Computed values

r²SCAN run on O₂Si≡Si• centre near the SiO2/Si(001) interface, model 2, 0.9 Å into the amorphous SiO2 from interface 1, total charge 0, reaction: Si-Cl + H2O → Si-OH + HCl (remark: one path at one site in one model; not checked against measurements) finished: forward barrier height = 1.43 eV, backward barrier = 1.65 eV, reaction energy = -0.22 eV
RPBE run on a regular Si-O bond near the interface of SiO2 on the polar faces of Al0.25Ga0.75N, 1.6 Å into the amorphous SiO2 from interface 1, the metal face, (0001), of Al0.25Ga0.75N against SiO2, total charge 0, reaction: Si-O + H2O → Si-OH + H-O (remark: one path at one site in one model; may include a change elsewhere in the stack; not checked against measurements) finished: forward barrier height = 1.85 eV, backward barrier = 3.04 eV, reaction energy = -1.19 eV
HISS run on Ge-centred dangling bond with Si₂Ge back-bonds near the SiO2/Si0.5Ge0.5(001) interface with Si0.5Ge0.5 at its own relaxed lattice constant, 1.4 Å into the Si0.5Ge0.5 from interface 1, total charge 0, reaction: Ge-H + H2O → Ge-OH + H2 (remark: one path at one site in one model; not checked against measurements) finished: forward barrier height = 1.91 eV, backward barrier = 1.37 eV, reaction energy = 0.54 eV
r²SCAN run on threefold-coordinated Ge atom with one dangling bond and three Ge neighbours, near the interface between GeO2 and Ge(001), 1.5 Å into the Ge from interface 2, total charge 0, reaction: Ge-H + HF → Ge-F + H2 (remark: one path at one site in one model; the reactants have a lower arrangement; not checked against measurements) finished: forward barrier height = 1.69 eV, reaction energy = 0.06 eV
LC-ωPBE run on Ge dangling bond back-bonded to three Si atoms near the SiO2/relaxed Si0.75Ge0.25(001) interface, 0.5 Å into the Si0.75Ge0.25 from interface 2, total charge 0, reaction: Ge• + HF → Ge-F + H (remark: one path at one site in one model; not checked against measurements) finished: forward barrier height = 2.23 eV, backward barrier = 0.77 eV, reaction energy = 1.46 eV
HSE run on C dangling bond with three Si back bonds near the interface of SiO2 on 4H-SiC{0001} polar faces, 0.8 Å into the 4H-SiC from interface 2, the C face, (000-1), of 4H-SiC against SiO2, total charge 0, reaction: C-H + HF → C-F + H2 (remark: one path at one site in one model; not checked against measurements) finished: forward barrier height = 5.23 eV, backward barrier = 2.98 eV, reaction energy = 2.25 eV
RPBE run on near-interface Ga dangling bond with three N back-bonds at SiO2 on both polar faces of GaN, 0.7 Å into the GaN from interface 1, the Ga face, (0001), of GaN against SiO2, total charge 0, reaction: Ga• + HCl → Ga-Cl + H (remark: one path at one site in one model; the released atom ends up bonded, not free; an end point may not be fully relaxed; more than one step, with one saddle converged; the path dips below its start; not checked against measurements) finished: forward barrier height = 0.77 eV